First-principles data

## LaRhAsF (No. 129)
DFT-r2SCAN results
average La Bader charge: 1.84 e
average Rh Bader charge: -0.36 e
average As Bader charge: -0.63 e
average F Bader charge: -0.85 e

## ordered Ba₀.₀₆₂₅Sr₀.₇₅Ca₀.₁₈₇₅ (No. 123)
DFT-r2SCAN results
average Ba Bader charge: 0.43 e
average Sr Bader charge: 0.29 e
average Ca Bader charge: -1.31 e

## Hf₃Ti₂Ge₃ (No. 193)
DFT-r2SCAN results
average Hf Bader charge: 1.15 e
average Ti Bader charge: 1.08 e
average Ge Bader charge: -1.87 e

## FeH₂P₃O₁₀ (No. 14)
r2SCAN+U results
average Fe Bader charge: 2.08 e
average H Bader charge: 0.67 e
average P Bader charge: 3.89 e
average O Bader charge: -1.51 e

## Sr₃Cu₂Ga₄ (No. 12)
DFT-r2SCAN results
average Sr Bader charge: 1.33 e
average Cu Bader charge: -0.68 e
average Ga Bader charge: -0.66 e

## Sr₂AlTiS₅ (No. 36)
DFT-r2SCAN results
average Sr Bader charge: 1.55 e
average Al Bader charge: 2.35 e
average Ti Bader charge: 1.70 e
average S Bader charge: -1.43 e

## Ni₃S₂ (No. 63)
DFT-r2SCAN results
average Ni Bader charge: 0.48 e
average S Bader charge: -0.72 e

## Bi₂P₄O₁₃ (No. 15)
DFT-r2SCAN results
average Bi Bader charge: 2.22 e
average P Bader charge: 3.89 e
average O Bader charge: -1.54 e